Calculated properties

Formula & Symmetry & Case & Theory & Remark & Result \\
\hline
alpha-quartz SiO2 & - & complex of carbon incorporated on the silicon sublattice and carbon incorporated on the oxygen sublattice (C(Si)–C(O)), defect charge +2, C1 point symmetry & r2SCAN & - & mean C–O distance (one C of the defect pair to 2 O neighbours) 1.257 angstrom; defect bond length d_C-O (shortest) 1.253 angstrom; total magnetic moment (spin contribution) 0 Bohr magnetons \\
F–V pair (neutral atoms, isolated) & - & lowest-energy state found, zero impact parameter, as a function of c.m. collision energy & scalar-relativistic ωB97M-V & not checked against measurements & r_min(E = 1 eV) 1.296 angstrom; r_min(E = 3 eV) 1.251 angstrom; r_min(E = 10 eV) 1.145 angstrom; r_min(E = 30 eV) 0.980 angstrom; r_min(E = 100 eV) 0.753 angstrom; r_min(E = 300 eV) 0.568 angstrom \\
bare, distorted (100) surface of cubic TaN & - & surface Ta atom (bonded to 5 N, and to O of the adsorbate; 0.6 Å below the adsorbate-free surface's top heavy atom) beside intact adsorbed MeOH, surface concentration Γ = 0.65 nm⁻² & r2SCAN ΔSCF on r2SCAN+rVV10 geometries & its lab check passed, but had no case like this; the thin slab distorts; the surface is metastable, as it has a lower form; the slab is probably too thin, so it may be 0.4 eV off; its calibration, in a metal, may not carry over & Ta 4f7/2 core-level binding energy relative to E_F (calibrated against one experimental peak) 23.93 eV \\
gas-phase ion-pair formation e⁻ + TeMe2 → TeMe⁻ + CH3⁺ + e⁻ & - & - & CCSD(T)//ωB97X-D3(BJ) & not checked against measurements & reaction threshold energy from thermochemistry at 0 K 10.33 eV \\
amorphous In-Ga-Zn oxide (In:Ga:Zn = 4:1:1) & - & In atom (bonded to 5 O; 3.48 Å from the defect) at an O vacancy holding one H (charge +1; as H on metal; the missing O was bonded to 3 In and 1 Ga; nearest metals In at 2.2 Å, In at 2.3 Å, Zn at 2.8 Å, In at 2.8 Å and Ga at 3.3 Å) & HSE06 on r2SCAN geometries & such values missed their lab check, which had only other elements; a learned potential made the glass & C_Q(¹¹⁵In) 221 MHz \\
the reaction Al(N(CH3)2)(CH3)2* → Al(CH3)2* + N(CH3)2* on Al-terminated Al3Ta(110) & - & - & r2SCAN+rVV10//rev-vdW-DF2 & this method puts whole depositions too far uphill & reaction energy for separately adsorbed reactants and products 0.53 eV \\
MoSi2 & I4/mmm & freestanding (001) thin film (t = 1.17 nm), atomic layers: 9, termination: Si on Mo (both surfaces), as-cut outer layer spacing: 1.29 Å, adsorbate: H (ordered, top surface), coverage: 9.7 atoms/nm² & r2SCAN & not checked against measurements & adsorption energy per H atom relative to ½ H2 (negative = bound, no ZPE) -0.59 eV \\
a 3-atom Co cluster on Ru(0001), with a quarter layer of O in hcp hollows (2×2) & - & lowest form found, unreacted with the surface & r2SCAN+rVV10 & this method missed its lab check; the program warned about an electronic state; the slab's magnetism may be an artefact & energy per atom to break the cluster up completely into isolated adatoms on the surface 0.59 eV; per-atom atomisation energy of the adsorbed cluster into gas-phase atoms, leaving the clean slab 4.01 eV \\
CH3C(CH3)O* + O* → CH3C(CH2)O* + OH* on Cu(111) & - & - & harmonic transition-state theory on RPBE//rev-vdW-DF2 & a lower minimum lies just before the saddle & log10 k_fwd (s⁻¹ per site, unit coverages) at 200 °C 8.1; log10 k_fwd (s⁻¹ per site, unit coverages) at 300 °C 8.7; log10 k_fwd (s⁻¹ per site, unit coverages) at 400 °C 9.1 \\
M-phase (P21/c) Hf0.5Zr0.5O2 (-111) film with 5 layers of metal ions and vacuum on both sides & - & Hf/Zr in alternate layers, double-sided adsorption, 1 NH3 per side, cell area 44 Å² & one-shot HSE06 on r2SCAN+rVV10 orbitals and geometries & not checked against measurements; sensitive to the arrangement of H; the k-mesh can miss a band edge & ionisation energy (mean of both faces) 6.21 eV; electron affinity averaged over both surfaces 0.85 eV; calculated bandgap (counting any surface states) 5.36 eV \\
gas-phase electron–IrFCl3 collision process yielding the IrCl3⁺ fragment ion, a neutral F atom and 2 free electrons & - & - & B2GP-PLYP-D3(BJ)//ωB97X-D3(BJ) & not checked against measurements; a ground state's spin is unsure & reaction threshold energy from thermochemistry at 0 K 12.38 eV \\
bare rutile SnO2(110) & - & ordered monolayer of the thiol C12H26S (R-SH → RS* + H*, R = dodecyl, H* on a surface anion), grafting density 4.66 molecules/nm², 2 per simulation cell & rev-vdW-DF2 & this kind of calculation missed its lab check; sensitive to the slab's thickness; such tilts were far too large; the slab's gap closes, so charge may pass between its sides & average inclination of the tails to the substrate normal 37 deg \\
a-Al2O3 with an OH site density of 7.2 sites/nm² & - & reaction SiMe3Cl → SiMe3* + Cl* (SiMe3Cl = chlorotrimethylsilane), cell footprint 1.11 nm², gas pressure set to 10 Pa & transition-state theory on optB88-vdW//r2SCAN+rVV10 & r2SCAN+rVV10 missed its lab check on sticking probabilities; one patch of a glass that a learned potential made; the slab has a lower form; with estimated vibrations & log10 of the forward rate constant from the adsorbed state (s⁻¹) at 250 °C -0.6 \\
Au(111) substrate with a pseudomorphic Os coating & - & - & r2SCAN+rVV10 & - & lattice mismatch strain with respect to the film's own hcp (0001) (positive for a film in tension) 6.2 % \\
β-Si3N4(0001) with 6.0 NH2 and 6.0 NH per nm² & - & etch step (*N)2(*NH)Si(CF3) + HCl(g) → (*N)2(*NH)SiCl + CHF3(g) (HCl replacing CF3), 1.50 nm² cell & HSE06-D3(BJ)//r2SCAN+rVV10 with a ωB97M-V cluster correction & not checked against measurements & energy change on adsorption of the intact reactant (negative if bound) -0.21 eV; reaction energy ΔE_r (free reactants → free products) -1.30 eV; reaction energy before product desorption (relative to isolated reactants) -1.62 eV; desorption energy of the gas-phase product 0.33 eV \\
O–Bi pair (neutral atoms, isolated) & - & energy: CM frame, scattering: classical, potential: repulsive part, state: lowest found & scalar-relativistic r2SCAN & not checked against measurements & diffusion cross section at 100 eV 3.42 Å²; diffusion cross section at 300 eV 2.06 Å²; diffusion cross section at 1000 eV 1.05 Å²; diffusion cross section at 3000 eV 0.503 Å² \\